Computed values

NbNi4Zn (F-43m, No. 216) / DFT (r2SCAN) / real part ε_1 of the complex permittivity for 633 nm light: -1.9 / imaginary part of the dielectric constant at a wavelength of 633 nm: 19
Mg3PtY3Zn2 (P-62m, No. 189) / DFT (r2SCAN) / real part ε_1 of the complex permittivity for 633 nm light: -9.5 / imaginary part of the dielectric constant at a wavelength of 633 nm: 17
BS2Sc4Se (I-4m2, No. 119) / DFT (r2SCAN) / real part ε_1 of the complex permittivity for 633 nm light: 3.0 / imaginary part of the dielectric constant at a wavelength of 633 nm: 8.5
Pd4SbSn (C2/m, No. 12) / DFT (r2SCAN) / real part ε_1 of the complex permittivity for 633 nm light: -4.7 / imaginary part of the dielectric constant at a wavelength of 633 nm: 16
A15 Fe (Pm-3n) / DFT (r2SCAN) / real part ε_1 of the complex permittivity for 633 nm light: 1.4 / imaginary part of the dielectric constant at a wavelength of 633 nm: 26
Ba2In2Zn15 (R-3m, No. 166) / DFT (r2SCAN) / real part ε_1 of the complex permittivity for 633 nm light: -20 / imaginary part of the dielectric constant at a wavelength of 633 nm: 40
CaPt2Zn4 (P42/mnm, No. 136) / DFT (r2SCAN) / real part ε_1 of the complex permittivity for 633 nm light: -8.4 / imaginary part of the dielectric constant at a wavelength of 633 nm: 18
Ag2LaSr (Amm2, No. 38) / DFT (r2SCAN) / real part ε_1 of the complex permittivity for 633 nm light: -3.9 / imaginary part of the dielectric constant at a wavelength of 633 nm: 8.6
AlGePt (F-43m, No. 216) / DFT (r2SCAN) / real part ε_1 of the complex permittivity for 633 nm light: -4.2 / imaginary part of the dielectric constant at a wavelength of 633 nm: 7.7
AuIr5Y6 (Immm, No. 71) / DFT (r2SCAN) / real part ε_1 of the complex permittivity for 633 nm light: -7.7 / imaginary part of the dielectric constant at a wavelength of 633 nm: 9.9
NiPt2Rh (P4/mmm, No. 123) / DFT (r2SCAN) / real part ε_1 of the complex permittivity for 633 nm light: -20 / imaginary part of the dielectric constant at a wavelength of 633 nm: 27
InLa4 (I4/m, No. 87) / DFT (r2SCAN) / real part ε_1 of the complex permittivity for 633 nm light: -13 / imaginary part of the dielectric constant at a wavelength of 633 nm: 25